DFT-r2SCAN predicts that a pair made of a substitutional boron atom and a lithium interstitial (B_Si–Liᵢ) in Si-I (charge 0, C3v symmetry, local vibrational mode: the highest of 2, mainly a stretch of Si-B) has a fraction of the mode's kinetic energy localized on the defect's B atom of 0.83, a mode KE fraction on one Si (2.09 Å from defect B) of 0.10, a fraction of the mode's kinetic energy localized on the defect's Li atom of 0.05 and a displacement angle θ relative to ⟨111⟩ (defect B) of 0 °.

DFT-r2SCAN predicts that Al on Ga's site next to a vacancy of O in InGaZnO4 [P2/m] (Ga and Zn ordered in rows, charge +2, C1 symmetry, local vibrational mode: the 3rd highest of 4, mostly of atoms other than the defect's Al) (remark: the structure may be metastable in r2SCAN; may lie within the host's longitudinal optical band) has a fraction of the mode's kinetic energy on an O atom 1.76 Å from the defect's Al (larger fraction of 2 such atoms) of 0.39, a fraction of the mode's kinetic energy on an O atom 1.76 Å from the defect's Al (smaller fraction of 2 such atoms) of 0.34, a fraction of the mode's kinetic energy on one O atom 1.73 Å from the defect Al atom of 0.10, a fraction of the mode's kinetic energy localized on the defect's Al atom of 0.05 and a kinetic energy distribution (KED) fraction for one oxygen atom in the vicinity of the defect of 0.03.

DFT-r2SCAN gives B on Si's site in α-quartz SiO2 [P3221] (charge -1, C2 symmetry, local vibrational mode: the highest of 2, in a phonon gap) (remark: may lie within the host's longitudinal optical band) a fraction of the mode's kinetic energy localized on the defect's B atom of 0.66, a mode kinetic energy fraction on the larger contributor of 2 nearby Si atoms of 0.08, a fraction of the mode's kinetic energy on a nearby Si atom (smaller contribution of 2 such atoms) of 0.07 and an inclination to the c axis of the motion of the boron atom in the defect of 57 °.

DFT-r2SCAN gives C on O's site next to Sn on Hf's site in monoclinic HfO2 [P21/c] (charge +2, at a 3-fold site of O, C1 symmetry, local vibrational mode: the highest of 3) a fraction of the mode's kinetic energy localized on the defect's C atom of 0.77, a fraction of the mode's kinetic energy on one O atom 1.39 Å from the defect C atom of 0.15, a fraction of the mode's kinetic energy on one O atom 1.45 Å from the defect C atom of 0.04 and a fraction of the mode's kinetic energy on one O atom 1.44 Å from the defect C atom of 0.03.

DFT-r2SCAN predicts that a pair made of a carbon-on-oxygen substitution and a carbon-on-oxygen substitution (CO–CO) in beta-Ga₂O₃ [#12] (charge -2, at a 3-fold site of O, Ci but nearly C2h symmetry, local vibrational mode: the 2nd highest of 3, shared by the defect's C and C) (remark: may lie within the host's longitudinal optical band) has a kinetic energy distribution (KED) fraction for one of the two C atoms in the defect of 0.46 and an E_kin(atom)/E_kin(mode) for the other of the two C atoms in the defect of 0.46.

DFT-r2SCAN gives a pair made of a hydrogen interstitial and a hydrogen interstitial (Hᵢ–Hᵢ) in α-Al₂O₃ (charge 0, Ci symmetry, local vibrational mode: the 4th highest of 5, mainly a rattling of the whole H2 molecule) a kinetic energy distribution (KED) fraction for one of the two H atoms in the defect of 0.46, an E_kin(atom)/E_kin(mode) for the other of the two H atoms in the defect of 0.46 and an angle between the c axis and the displacement of the other of the two H atoms in the defect of 88 °.

DFT-r2SCAN predicts that a pair made of a hafnium-on-silicon substitution and a magnesium-on-silicon substitution (HfSi–MgSi) in beta-Si₃N₄ (charge -2, C1 but nearly Cs symmetry, local vibrational mode: the 3rd highest of 4, mostly of atoms other than the defect's Mg) (remark: may lie within the host's longitudinal optical band) has a fraction of the mode's kinetic energy on one N atom 1.93 Å from the defect Mg atom of 0.66, a kinetic energy distribution (KED) fraction for one silicon atom in the vicinity of the defect of 0.13 and a fraction of the mode's kinetic energy on one N atom 1.91 Å from the defect Mg atom of 0.02.

DFT-r2SCAN predicts that interstitial Si in 4H-SiC [P63mc] (4H polytype, charge -2, C1 symmetry, local vibrational mode: the 3rd highest of 4 found about its light atoms, in a phonon gap) (remark: further local modes may be missing) has a fraction of the mode's kinetic energy on a nearby C atom (smaller contribution of 2 such atoms) of 0.03.

DFT-r2SCAN predicts that a pair made of a beryllium-on-gallium substitution and an oxygen-on-nitrogen substitution (BeGa–ON) in alpha-GaN (charge 0, C3v symmetry, local vibrational mode: the highest of 4, 2-fold degenerate) (remark: may lie within the host's longitudinal optical band) has a fraction of the mode's kinetic energy localized on the defect's Be atom of 0.38, a fraction of the mode's kinetic energy on an N atom 1.73 Å from the defect's Be (larger fraction of 2 such atoms) of 0.09, a fraction of the mode's kinetic energy on an N atom 1.73 Å from the defect's Be (smaller fraction of 2 such atoms) of 0.09 and a fraction of the mode's kinetic energy on one N atom 1.74 Å from the defect Be atom of 0.08.

DFT-r2SCAN predicts that a pair made of a carbon-on-arsenic substitution and a hydrogen interstitial (C_As–Hᵢ) in cubic GaAs (charge 0, C3v symmetry, local vibrational mode: the 2nd highest of 4, a bend or wag of H across its bond to C, 2-fold degenerate) has a fraction of the mode's kinetic energy localized on the defect's H atom of 0.80 and a fraction of the mode's kinetic energy localized on the defect's C atom of 0.19.

DFT-r2SCAN gives a pair made of antisite nitrogen on the oxygen sublattice and a vacancy on the oxygen sublattice (NO–VO) in sinoite (Si₂N₂O) (charge -1, Cs symmetry, local vibrational mode: the 2nd highest of 2, in a phonon gap) (remark: the structure may be metastable in r2SCAN; may lie within the host's longitudinal optical band) a higher of the kinetic energy distribution (KED) fractions for the 2 silicon atoms 1.62 Å from the defect's nitrogen of 0.27, a fraction of the mode's kinetic energy on a Si atom 1.62 Å from the defect's N atom (smaller fraction of 2 such atoms) of 0.27 and a fraction of the mode's kinetic energy localized on the defect's N atom of 0.16.

DFT-r2SCAN predicts that a nitrogen interstitial (Nᵢ) in monoclinic ZrO₂ (charge +1, C1 symmetry, local vibrational mode: the only one) has a fraction of the mode's kinetic energy localized on the defect's N atom of 0.53, a fraction of the mode's kinetic energy on one O atom 1.45 Å from the defect N atom of 0.32 and a fraction of the mode's kinetic energy on one O atom 1.51 Å from the defect N atom of 0.12.